DFT results

tetragonal Mg₅S₄Se (I4/mmm) | SG4 (remark: doubtful) | average electron effective mass 0.33 mₑ
orthorhombic Zr₂SnGe (Pmc2₁) | DFT-r2SCAN | cell volume per atom 20.9 Å³/atom
(100)-oriented orthorhombic Co₃NiSiGe surface (Pmn2₁), 7.4 Å thick layer | SOGGA | average DOS within approximately ±0.2 eV of the Fermi level 1.033 states/eV per atom | spin polarization near EF -45.02 % | maximum site-projected spin moment 1.206 μB
D88 Ti₅Si₃, gold on the titanium site (Au_Ti) (15-fold site), substitution level 1/20 | BLYP | average DOS within approximately ±0.4 eV of the Fermi level 0.753 states/eV per atom
monoclinic PbGe₄SeSTe₃ (Cm) | DFT-PBEsol | hole conductivity effective mass (directional harmonic mean) 0.101 mₑ | enthalpy of mixing ΔH_mix from the Cm end members PbGe₄S₂Te₃ and PbGe₄Se₂Te₃ 1.750 meV atom⁻¹
cubic Zr₆AuAg (Pm3̄), zinc on the silver site (Zn_Ag), substitution level 1/4 | DFT-r2SCAN | energy of substitution -0.48 eV
trigonal Y₃Cu₂In₃ (P31m), neutral indium on the copper site (In_Cu), relative to the pure elements, supercell of 24 atoms | DFT-r2SCAN | energy of formation 0.00 eV
rhombohedral LaIrNi₂ (R3m), silver on the iridium site (Ag_Ir), substitution level 1/8 | DFT-HSE06 | average DOS within approximately ±0.4 eV of the Fermi level 0.445 states/eV per atom
tetragonal TiCo₂Pt (P4/mmm) | rVV10 (remark: doubtful: it includes the strain energy of another functional's geometry) | formation enthalpy -0.48 eV/atom
monoclinic Ca₃Zn₈In₃ (C2/m), neutral indium vacancy (V_In) (8-fold site), 28-atom supercell | DFT-r2SCAN | average nearest-neighbor outward relaxation at the defect site -0.050 Å | max. displacement of host atoms 0.180 Å
trigonal Ti₂Pd₃In (P3̄m1), zirconium on the titanium site (Zr_Ti) (next to 3 In, 8 Pd and 3 Ti), substitution level 1/12 | GAM | energy of substitution -0.30 eV
monoclinic Sr₄P₂ClBr (P2/m), potassium on the strontium site (K_Sr) (next to 1 Br, 2 Cl and 3 P), substitution level 1/16 | DFT-HSE06 | theoretical largest spacing between adjacent energy levels near the Fermi level 1.380 eV | theoretical HOMO-LUMO gap 0.401 eV | total magnetization of the cell 1 μB | maximum site-projected spin moment 0.335 μB